r2SCAN run on potassium metaborate (KBO2) (R-3c, No. 167), Ge(B) defect, sublattice concentration 1/12 finished: energy of substitution = 4.42 eV
TM run on In2GaAlAs4 (I-42m), Si substituting for Ga, 1 in 5 (remark: doubtful: it includes the strain energy of another functional's geometry) finished: energy of substitution = 1.26 eV
r2SCAN run on Sc8Bi3AsTe4 (R-3m, No. 166), Cl(Te) defect (site 1 of 2), sublattice concentration 1/8 finished: energy of substitution = -0.08 eV
r2SCAN+SOC run on Y2Pt4NiGa3 (C222, No. 21), Al(Pt) defect (site 2 of 3), sublattice concentration 1/12 (remark: doubtful: it includes the strain energy of another functional's geometry) finished: energy of substitution = 0.94 eV
r2SCAN+D3(BJ) run on hafnium tritelluride (HfTe3) (P21/m, No. 11), Nb(Hf) defect, sublattice concentration 1/8 (remark: doubtful) finished: energy of substitution = 1.16 eV
HSE06 run on TaPd (P4/nmm), Li substituting for Pd, 1 in 16 finished: energy of substitution = 1.64 eV
r2SCAN run on Y4SiAs2Se (I-4m2), Sb substituting for As (site 2 of 2), 1 in 8 finished: energy of substitution = 1.19 eV
HSE06 run on Cu2ZnSiSe4 (I-42m), Ga substituting for Zn, 1 in 4 (remark: doubtful: it includes the strain energy of another functional's geometry) finished: energy of substitution = 1.37 eV
HSE06 run on Mg3Pd2AuGa3 (P-62m, No. 189), Mn(Mg) defect, sublattice concentration 1/9 finished: energy of substitution = 0.31 eV
LDA run on TaMn4Rh (F-43m), Cr substituting for Mn, 1 in 16 (remark: doubtful: it includes the strain energy of another functional's geometry) finished: energy of substitution = 0.17 eV
MACE-MPA-0 (machine-learned potential) run on Ta4GaP (P4/mcc, No. 124), Al(Ga) defect, sublattice concentration 1/4 finished: energy of substitution = 0.15 eV
r2SCAN+D3(BJ) run on AlB2P3 (P63mc), Si substituting for B (site 2 of 2), 1 in 16 finished: energy of substitution = 1.25 eV
LDA run on AgCrTiS4 (I212121, No. 24), Te(S) defect (next to 1 Ag, 2 Cr and 1 Ti), sublattice concentration 1/16 (remark: doubtful: it includes the strain energy of another functional's geometry) finished: energy of substitution = 1.33 eV
PBEsol run on Pb7S4Se3 (P1, No. 1), I(Se) defect (site 2 of 3), sublattice concentration 1/6 (remark: doubtful) finished: energy of substitution = 0.81 eV
PBEsol run on CaY2ZrO6 (R3, No. 146), La(Y) defect (site 2 of 2), sublattice concentration 1/8 finished: energy of substitution = 0.42 eV
MACE-MPA-0 (machine-learned potential) run on Mn2Pt9Sn (P4/mmm), Ti substituting for Mn, 1 in 4 finished: energy of substitution = -2.13 eV
r2SCAN run on α-zinc orthovanadate, Zr(V) defect, sublattice concentration 1/4 finished: energy of substitution = 0.35 eV
vdW-DF2 run on FrTl3I4 (Cmmm, No. 65), In(Tl) defect (site 1 of 2), sublattice concentration 1/12 (remark: doubtful: it includes the strain energy of another functional's geometry) finished: energy of substitution = 0.20 eV
PBEsol run on double perovskite Ba2ScSbO6, P(O) defect, sublattice concentration 1/24 finished: energy of substitution = 7.58 eV
SevenNet-0 (machine-learned potential) run on HoIn3 (Pm-3m, No. 221), Ca(Ho) defect, sublattice concentration 1/8 finished: energy of substitution = 0.22 eV
MACE-MPA-0 (machine-learned potential) run on L21 TiCo2Al, Cu(Co) defect, sublattice concentration 1/16 finished: energy of substitution = 0.76 eV
PBEsol run on Ti3VSi8 (C2, No. 5), Al(Si) defect (site 5 of 6), sublattice concentration 1/24 finished: energy of substitution = 0.16 eV
r2SCAN run on PdCu4In (F-43m, No. 216), Zn(Cu) defect, sublattice concentration 1/16 finished: energy of substitution = -0.33 eV
GAM run on TiNb2C2 (C2/c, No. 15), Si(C) defect, sublattice concentration 1/12 (remark: doubtful: it includes the strain energy of another functional's geometry) finished: energy of substitution = 2.01 eV